We ran r2SCAN+SOC on a (100) slab of La2Ru2Al [#71] (6.0 Å film) and found that its E_vac − EF is 3.0 eV.

We ran HSE12s on a (11-20) slab of Hf4C2AsTe [#187] (5.1 Å film) and found that its E_vac − EF is 3.8 eV.